First-principles data

| Formula | Theory | Remark | Clamped-ion relative permittivity of the film in the thickness direction |
|---|---|---|---|
| tetragonal LaOBr(001)/cubic RuAl(100) | r2SCAN+rVV10 | this method missed its lab check | 4.27 |
| a-SiO2/Si(111), slab 1 of 3 | r2SCAN+rVV10 | not checked against measurements | 2.38 |
| Fm-3m HfO2(111), distorted by relaxation, on Fm-3m Ir(111) | r2SCAN+rVV10 | this method missed its lab check | 4.82 |
| tetragonal Zr3GeO8(001)/orthorhombic NiSi(001) | r2SCAN+rVV10 | this method missed its lab check | 4.56 |
| trigonal La2O3(0001)/tetragonal WSi2(110) | r2SCAN+rVV10 | this method missed its lab check | 4.42 |
| monoclinic HfZrO4(001)/cubic TiC(100) | r2SCAN+rVV10 | this method missed its lab check | 4.79 |
| SiO2(001) (P4_12_12)/cubic HfN(100) | r2SCAN+rVV10 | this method missed its lab check | 2.25 |
| cubic LaAlO3(110)/tetragonal WSi2(001), which rearranged | r2SCAN+rVV10 | this method missed its lab check | 4.48 |
| cubic BN(110)/cubic Rh(110) | r2SCAN+rVV10 | this method missed its lab check | 4.47 |
| SiO2(100) (I-42d)/hexagonal Ti(0001) | r2SCAN+rVV10 | this method missed its lab check | 2.20 |
| Pca21 HfO2(110) on Fm-3m Pd(111) | r2SCAN+rVV10 | this method missed its lab check | 4.78 |
| P21 HfZrO4(001) on Im-3m W(100) | r2SCAN+rVV10 | this method missed its lab check | 4.78 |
| rhombohedral Al2O3(0001)/cubic Al(111) | r2SCAN+rVV10 | this method missed its lab check | 3.09 |
| orthorhombic YScO3(110)/tetragonal MoO2(100) | r2SCAN+rVV10 | this method missed its lab check | 4.36 |
| P-3m1 Ca(OH)2(0001) on Fm-3m TiC(100) | r2SCAN+rVV10 | this method missed its lab check | 2.49 |
| monoclinic La2Si2O7(001)/tetragonal TiAl(001) | r2SCAN+rVV10 | this method missed its lab check | 3.27 |
| P21/c La2Si2O7(011) on Fm-3m NiSi2(110) | r2SCAN+rVV10 | this method missed its lab check | 3.26 |
| P-3m1 La2O3(0001) on Fm-3m Pt(100) | r2SCAN+rVV10 | this method missed its lab check | 4.42 |
| hexagonal Si3N4(0001)/tetragonal WSi2(110) | r2SCAN+rVV10 | this method missed its lab check | 4.10 |
| tetragonal ZrO2(001)/cubic ZrN(100) | r2SCAN+rVV10 | carriers leaked into the film; this method missed its lab check | 4.76 |
| orthorhombic SrZrO3(001) (distorted by relaxation)/cubic Nb(110) | r2SCAN+rVV10 | carriers leaked into the film; this method missed its lab check | 4.31 |
| monoclinic Y2SiO5(11-1)/cubic Rh(111) | r2SCAN+rVV10 | this method missed its lab check | 3.34 |
| Pca21 HfO2(100) on Fm-3m Ni(100) | r2SCAN+rVV10 | this method missed its lab check | 4.63 |
| cubic Lu2O3(110)/cubic Ag(110) | r2SCAN+rVV10 | this method missed its lab check | 3.93 |